Computed values

YTiGe [I4/mmm, No. 139] by r²SCAN → density of states within about 0.2 eV of the Fermi energy 0.449 states/eV per atom, degree of spin polarisation around EF 38.14 %, largest atomic spin magnetic moment 1.086 μB
ZrBr₂I₂ [P-1, No. 2], neutral Cu at an interstitial site (Cuᵢ), 30-site supercell by r2SCAN+D3(BJ) → total spin moment ms of the cell 1 μB, largest atomic spin magnetic moment 0.282 μB
Ni4ZnAl [C2/m], (100) surface, 11.5 Å film by HISS → calculated bandgap 0.00 eV
Lu3Au5 [P-62m] by HSE06 → calculated bandgap 0.00 eV
K2NiO2, (110) film, about 11 Å thick by r²SCAN → electron affinity 2.61 eV
Ca₃Sc₂HfAs₆ [C2/m, No. 12] by PBEsol → compression modulus 70 GPa
Sr2TaNbN2O4 [I4] by LDA → calculated bandgap 1.24 eV
HfTa3C4 [Cmmm] by HSE12s → density of states within about 0.4 eV of the Fermi energy 0.242 states/eV per atom
Fe₇Ni₃ [C2/m, No. 12], (100) surface plane, film 6.3 angstroms in thickness by HSE06 → net spin moment 2.32 μB per atom
chalcopyrite-type CuPN₂, W substitutional on Cu (W_Cu), 1/8 substitution by r²SCAN → length of lattice vector a 4.478 Å, unit cell dimension c 7.756 Å, average distance from the dopant site to its 4 nearest neighbors 2.114 Å, relative change in mean atomic volume 1.609 %
Y₆Te₃Se₂ [C2/m, No. 12], neutral Se-site vacancy (V_Se), 33-site supercell by r2SCAN+rVV10 → density of states within about 0.4 eV of the Fermi energy 0.618 states/eV per atom
K₂N₂O₅ [P1, No. 1], neutral O-site vacancy (V_O) (site 5 of 5), 54-site supercell by r²SCAN → avg. 1NN radial relaxation around the defect (+ outward, − inward) -0.697 Å, maximum host-atom displacement 0.750 Å
CuBiO3, (001) film, about 13 Å thick (on the ordered crystal's own axes), with P for the outermost Bi by PBEsol → mean nearest-neighbour distance 1.824 Å, thickness excluding van der Waals radii 11.18 Å, nearest-neighbour distance from a substitution site to the rest of the slab 1.605 Å
TiAuCuIn [F-43m, No. 216], (110) surface plane, film 9.0 angstroms in thickness by HSE06 → density of states within about 0.2 eV of the Fermi energy 0.414 states/eV per atom
Mn₃CdGe₂ [P6/mmm, No. 191] by MACE-MPA-0 (machine-learned potential) (remark: doubtful: it relaxed to a cell whose proportions differ from the given one's by over 8%) → compression modulus 83 GPa
RuCoNi [I4mm, No. 107] by PBEsol → density of states within about 0.2 eV of the Fermi energy 1.396 states/eV per atom, ⟨vF⟩ 3.045 10⁵ m/s, degree of spin polarisation around EF -6.81 %, Hill shear modulus 142.7 GPa, Young's modulus (Voigt–Reuss–Hill average) 362.4 GPa, stiffness matrix element C11 481.9 GPa